[GGA-PBEsol] tetragonal TiAu₂Ga (space group P4/mmm, #123): elastic constant C33 = 151.8 GPa, elastic constant C44 = -3.19 GPa, highest spin moment of any atom = 0.622 μB
[r²SCAN] tetragonal W₈Pt (space group I4/mmm, #139): elastic constant C33 = 474.1 GPa, elastic constant C44 = 122.6 GPa, VRH Poisson's ratio = 0.335, longitudinal wave speed cL in a polycrystal = 4.900 km/s, S-wave velocity of the polycrystalline material = 2.444 km/s, Debye temperature ΘD from the average sound velocity = 324.5 K
[r²SCAN] hexagonal ZrPd₂Sb (space group P6₃/mmc, #194), on the lattice of ZrNi2Sb: elastic constant C33 = 383.4 GPa, elastic constant C44 = 85.56 GPa, VRH Poisson's ratio = 0.385, longitudinal wave speed cL in a polycrystal = 6.112 km/s, S-wave velocity of the polycrystalline material = 2.640 km/s, Debye temperature ΘD from the average sound velocity = 353.8 K
[r²SCAN] tetragonal NbAg₈ (space group I4/mmm, #139): elastic constant C33 = 128.2 GPa, elastic constant C44 = 53.79 GPa, VRH Poisson's ratio = 0.394, longitudinal wave speed cL in a polycrystal = 3.773 km/s, S-wave velocity of the polycrystalline material = 1.581 km/s, Debye temperature ΘD from the average sound velocity = 205.3 K
[HSE03] rhombohedral Nb₃Ru₄In (space group R-3m, #166): elastic constant C33 = 372.6 GPa, elastic constant C44 = 38.48 GPa, VRH Poisson's ratio = 0.387, longitudinal wave speed cL in a polycrystal = 5.477 km/s, S-wave velocity of the polycrystalline material = 2.350 km/s, Debye temperature ΘD from the average sound velocity = 316.0 K
[GGA-PBEsol] YPd2Tl3 (space group P6/mmm): elastic constant C33 = 156.6 GPa, elastic constant C44 = 37.46 GPa, VRH Poisson's ratio = 0.345, longitudinal wave speed cL in a polycrystal = 3.358 km/s, S-wave velocity of the polycrystalline material = 1.632 km/s, Debye temperature ΘD from the average sound velocity = 194.3 K
[r²SCAN] Nb5WCo4 (space group P4/mmm): elastic constant C33 = 338.6 GPa, elastic constant C44 = 37.08 GPa, VRH Poisson's ratio = 0.407
[HSE] hexagonal Nb₄Ni₃ (space group P6/mmm, #191), on the lattice of Nb4Au3: elastic constant C33 = 196.2 GPa, elastic constant C44 = 49.98 GPa, VRH Poisson's ratio = 0.175, longitudinal wave speed cL in a polycrystal = 4.617 km/s, S-wave velocity of the polycrystalline material = 2.897 km/s, Debye temperature ΘD from the average sound velocity = 364.1 K